r2SCAN on r2SCAN+rVV10 geometries predicts that an N atom (bonded to 2 C and Zr; one of 2 alike) of intact adsorbed Zr(NMe2)4 on clean (-111) face of HfO2 in the monoclinic phase (surface coverage 0.76 nm⁻²) has a Bader charge of N (ground state) of -1.28 e, a Bader charge of N (with the core hole, counting its charge) of -1.20 e, an adsorbate's gain of Bader electrons with the core hole (which overstates the charge transfer) of 0.18 and a range of the initial-state N 1s shifts over the like atoms (highest less lowest) of 0.27 eV.

transition-state theory on rev-vdW-DF2//r2SCAN+rVV10 gives the reaction Zn-O-H* + InMe3 → Zn-O-InMe2* + CH4 (next cycle's ligand exchange; following O-H* + ZnMe2 → O-ZnMe* + CH4 and then O-ZnMe* + H2O → O-Zn(OH)* + CH4; the grafted Zn is bonded to one O and one OH of the surface) on α-cristobalite SiO2(101) with a single-silanol surface concentration of 4.9 × 10¹⁴ cm⁻² (simulation box cross-sectional area: 1.63 nm2) (remark: r2SCAN+rVV10 missed its lab check on barriers; a lower path may exist) a log10 of the rate constant of crossing the barrier in s⁻¹ (from the adsorbed state, 300 °C) of 7.1 and a log10 of the rate constant of crossing the barrier in s⁻¹ (from the adsorbed state, 400 °C) of 8.0.